Calculated properties

Within r2SCAN, CaTe4O12 (space group Im-3) (no spin) is found to have an E_f of -1.18 eV per atom.
Within r²SCAN+rVV10, LaOI (lanthanum oxyiodide) (space group #129) is found to have a magnetic moment per atom of 0.00 μB/atom.
Within rev-vdW-DF2, mercury tantalum fluoride (Hg3TaF6) (space group #162) is found to have a crystallographic density D_x of 8.58 g/cm³ and a DOS(E_F) of 0.09 per eV per atom.
potassium sodium tin bromide (KNaSn2Br6) (space group #146) was studied in r²SCAN+rVV10, where its magnetic moment per atom equals 0.00 μB/atom.
Within r²SCAN+rVV10, Pb2TeS (space group #166) is found to have a crystallographic density D_x of 7.95 g/cm³, an energy relative to competing phases of 23 meV atom⁻¹ and an atomisation energy per atom of 3.50 eV per atom.
Within DD-r²SCANH with spin-orbit coupling, mercury aluminum telluride (HgAl2Te4) (space group #111) is found to have a DD-r2SCANH minimum direct gap minus fundamental gap of 0.00 eV.
cesium copper palladium sulfide (Cs4Cu2PdS6) (space group #2) was studied in r²SCANh, where its computed smallest valence-to-conduction band separation at the same k-point equals 1.88 eV and its crystallographic density D_x equals 4.17 g/cm³.
Within r2SCAN, half-Heusler MgPtSb (space group F-43m) is found to have a lowest plasma energy E_p over electric-field directions of 6.26 eV, an α_sol (flat surface) of 40 %, a −Re(ε)/Im(ε) at a wavelength of 633 nm of 1.02, a spectral reflectance at 633 nm of 54 % and a T_vis (daylight, 10 nm thick film) of 73 %.
niobium nitride (Nb4N3) (space group #164) was studied in a learned potential, on a structure that the potential relaxed and DFT didn't, where its volume of the MLFF-optimized structure without DFT optimization equals 11.72 Å^3/atom, its E_f (MLIP energy and geometry, not DFT-relaxed) equals -1.050 eV per atom and its MLIP energy above competing phases (MLIP-relaxed structure, no DFT relaxation) equals 117 meV atom⁻¹.
Within r2SCAN, MgS2 (space group Pnma) is found to have a TDDFT reflectance at 58.4 nm of 8.9 %, a TDDFT reflectance at 30.4 nm of 0.18 %, an inverse absorption coefficient α⁻¹ at 58.4 nm from time-dependent density functional theory of 22.3 nm, an inverse absorption coefficient α⁻¹ at 30.4 nm from time-dependent density functional theory of 401.6 nm and a ratio of the absorption depth at 30.4 nm to that at 58.4 nm of 18.0.
Within Boltzmann equation in PET-MAD, on a structure that the potential relaxed and DFT didn't, aluminum rhodium oxide (AlRhO3) (space group #194) (temperature: 300, grain: 20) is found to have an average κ_L at 300 K (MLIP, BTE) of 70.57 W/(m·K), a BTE-calculated κ_latt in the direction of easiest heat flow at 300 K (ML interatomic potential) of 85.18 W/(m·K), a lowest directional lattice thermal conductivity at 300 K from the Boltzmann transport equation with a machine-learning interatomic potential of 41.36 W/(m·K), a κ_L anisotropy (max/min) at 300 K from the phonon BTE with an ML potential of 2.06, a directionally averaged lattice thermal conductivity κ_L of the isotopically pure crystal at 300 K from the phonon BTE with an ML potential of 70.81 W/(m·K) and an average fractional linewidth Γ/ω at T = 300 K from the phonon BTE with an ML potential of 0.5 %.
LuPtGe (space group Pnma) was studied in r²SCAN, for the best-conducting or the mean polarisation, where its E_pl of the lowest plasmon mode (best-conducting or average polarization) equals 16.61 eV.
ScZr3Ni2 (space group Pmc21) was studied in r2SCAN, where its E_f equals -0.32 eV per atom.
Within PBEsol, LaNi2Sb2 (space group P4/nmm) is found to have a magnetic moment per atom of 0.00 μB/atom.
Within r2SCAN, SrUON2 (space group #123) is found to have a magnetic moment per atom of 0.00 μB/atom.
Within BEEF-vdW, zirconium copper antimonide (Zr2CuSb3) (space group #115) (compare: mixture) is found to have a BEEF-vdW formation energy of -0.429 eV per atom, a standard deviation σ_BEEF of the formation energy E_f of 0.170 eV per atom, a spread in the energy relative to the mixture of competing phases of 18 meV atom⁻¹ and a fraction of the ensemble in which it is lower in energy than the mixture of competing phases of 1 %.
Rb2TlH3S3 (space group #8) was studied in HSE06, where its volume per atom equals 26.5 Å^3/atom.
thallium barium tantalum oxide (TlBa2Ta3O10) (space group #123) was studied in r2SCAN, where its computed band gap E_g equals 2.53 eV.
Within r²SCAN+rVV10, calcium aluminum phosphide (CaAl2P2) (space group #194) is found to have a magnetic moment per atom of 0.00 μB/atom.
MgPd2Al intermetallic (space group #225) was studied in r²SCAN, from the optical spectrum, where its ħω_p (Drude) equals 8.26 eV.
Within r2SCAN, Lu2B2N (space group #166) is found to have a magnetic moment per atom of 0.00 μB/atom.
CoO(OH) (cobalt oxyhydroxide) (space group #31) (treated as non-magnetic) was studied in r²SCAN+U, where its E_f equals -1.17 eV per atom.
BaCa2Au4 (space group Immm) was studied in anisotropic Eliashberg theory in PBEsol, where its superconducting critical temperature T_c (anisotropic Migdal–Eliashberg) equals 0.0 K.
Within r2SCAN, NaGeAsS (space group #156) is found to have an E_f of -0.54 eV per atom.
sillenite Bi12TiO20 was studied in r2SCAN, where its electron effective mass equals 0.72 m_e.
Within r2SCAN, titanium rhenium boride (TiReB) (space group #189) is found to have an E_f of -0.59 eV per atom.
SiN (space group Cmc21) was studied in r2SCAN, where its highest hole effective mass in any crystal direction equals 1.69 m_e, its energy separation to the next band at the valence band maximum equals 1.79 eV, its minimum energy separation to the next conduction band for states near the CBM equals 1.83 eV and its closest approach in energy of the top valence band to the next lower band around the VBM equals 1.72 eV.
cesium silver scandium chloride (Cs2AgScCl6) (space group #225) was studied in r²SCAN+rVV10 with independent particles and HSE06's gap, at long wavelengths, where its IPA birefringence Δn(0) in the static limit equals 0.000 and its zero-frequency IPA refractive index n(0) equals 1.79.
Ca2MgPt3 intermetallic (space group #166) was studied in PBEsol, where its phonon-limited resistivity along the most conductive direction at 300 K equals 8.84 μΩ cm, its ratio of the resistivity along the least conductive direction to that along the most conductive equals 1.94, its resistivity due to phonon scattering at 77 K, calculated with Ziman's formula equals 2.53 μΩ cm, its phonon-limited temperature coefficient of resistivity α (300 K) equals 0.35 % per K, its electron momentum relaxation time at 300 K (Drude model) equals 20.8 fs and its ħω_p (PBEsol) equals 4.24 eV.
Within PBEsol, calcium aluminum niobium oxide (Ca2AlNbO6) (space group #148) is found to have a computed smallest valence-to-conduction band separation at the same k-point of 3.68 eV.
Within r2SCAN, lanthanum ruthenium silicide (LaRuSi3) (space group #107) is found to have a relative width of the superconducting gap distribution on the Fermi surface (r2SCAN functional) of 46 %, a ξ_clean (r²SCAN) of 512 nm, an intrinsic London penetration depth calculated with r²SCAN of 56 nm, a λ_ep⟨(ħω)²⟩ with the r²SCAN functional of 298 meV² and an Allen-Dynes logarithmic average frequency ω_ln calculated with the r2SCAN functional of 21.1 meV.
Within r²SCAN+rVV10, RaBiO2Br (space group #63) is found to have a magnetic moment per atom of 0.00 μB/atom.